formula, space group, method, bulk modulus [GPa]
orthorhombic AgLiO, Cmmm, MACE-MPA-0 (machine-learned potential), 77
monoclinic Al₃C₂NTi₆, Cm, MACE-MPA-0 (machine-learned potential), 141